When a complex of Al-site Hf and Al-site Hf in wurtzite aluminum nitride (charge +1, spin 1/2, about Cs symmetry, nucleus: Al with 4 N at 1.86 to 1.90 Å, 3.15 Å from the atom with the most spin, mean of 2 alike) is calculated with hybrid DFT (HSE06), the ²⁷Al quadrupolar coupling constant is -3.65 MHz, the asymmetry parameter η is 0.17, the spin density integrated over the atom's Voronoi cell is 0.005 electrons, the s-projected spin magnetization within the atom's PAW sphere is 0.002 electrons, the p contribution to the site's PAW-sphere spin magnetisation is 0.002 electrons and the Nd↑ − Nd↓ in the atom's PAW sphere is 0.001 electrons.